Simulation summary

| compound | space group | case | method | defect formation energy [eV] |
|---|---|---|---|---|
| AuInO2 | R-3m | neutral In-on-Au antisite, 28-atom cell, from the pure elements | PBEsol | -1.28 |